DFT results

LiCa9PbCuNi4Si8O32 (P1) by DFT (r2SCAN) → incompressibility 97 GPa
Sc₆Cu₁₆Al₇ (Fm3̄m) by DFT (r2SCAN) → incompressibility 118 GPa
Na₂Hg₃In (P6̄m2) by r2SCAN+rVV10 → incompressibility 36 GPa
LuAsO4 (Cmcm) by DFT (r2SCAN) → incompressibility 76 GPa
Co₃Pt (Amm2) by DFT (r2SCAN) → incompressibility 229 GPa
Y₈AlSi₂O₁₆(AsO₄) (P1) by DFT (r2SCAN) → incompressibility 91 GPa
K₂VSbSe₂S₃ (P2₁/m) by r2SCAN+rVV10 → incompressibility 16 GPa
Mn₂Ti₂F₁₅ (C2) by r2SCAN+U+rVV10 → incompressibility 33 GPa
Ti₄Au₄C₃ (R3̄m) by DFT (r2SCAN) → incompressibility 177 GPa
Ba5YO6 (C2/m) by r2SCAN+rVV10 → incompressibility 86 GPa
Zr3Nb2Ga3C (P63/mcm) by DFT (r2SCAN) → incompressibility 148 GPa
Lu2GaSi2 (P4/mbm) by DFT (r2SCAN) → incompressibility 87 GPa
Sc2Pt2In (P42/mnm) by DFT (PBEsol) → incompressibility 128 GPa
Y2Si2O7 (C2) by DFT (PBEsol) → incompressibility 102 GPa; vs measured: Y2Si2O7 (γ, P21/c): bulk modulus 112 GPa (ceramic)
ZnBe₃Se₄ (I4̄2m) by r2SCAN+rVV10 → incompressibility 78 GPa
Y₁₆AlSi₁₁ (P4̄) by DFT-LDA → incompressibility 77 GPa
Hf₁₇Ge₁₈ (P2₁) by DFT (PBEsol) → incompressibility 131 GPa
CoIr₁₄Ga₁₆ (Fm3̄m) by DFT (r2SCAN) → incompressibility 232 GPa
CuTaO₃ (C2/m) by DFT (r2SCAN) → incompressibility 62 GPa
CaCoSi₂ (R3̄m) by DFT (r2SCAN) → incompressibility 95 GPa
PdHf₂Te₂ (I4/mmm) by r2SCAN+rVV10 → incompressibility 48 GPa
Fe2Pt6Be (Fm-3m) by DFT (r2SCAN) → incompressibility 213 GPa
LiTb₆Mg₂₂ (R3m) by DFT (r2SCAN) → incompressibility 42 GPa
GdAg₇Mn₇InF₄₈ (P1) by r2SCAN+U → incompressibility 29 GPa
Ba₂Sc₂O₅ (Ima2) by DFT (r2SCAN) → incompressibility 108 GPa
Al₂Ge₅O₁₃ (P1̄) by r2SCAN+rVV10 → incompressibility 249 GPa
Sc₃C₂Cl (P6₃/mmc) by DFT (r2SCAN) → incompressibility 109 GPa
Ho₂ScHfRe₆Ir₂ (P3m1) by DFT (r2SCAN) → incompressibility 234 GPa
PbSeO3 (P21/m) by r2SCAN+rVV10 → incompressibility 56 GPa
Zn₄TiW₃O₁₂ (Cm) by DFT (r2SCAN) → incompressibility 185 GPa
BaWS₄ (I4₁/acd) by r2SCAN+rVV10 → incompressibility 23 GPa
ScGa₃O₆ (Pna2₁) by DFT (r2SCAN) → incompressibility 153 GPa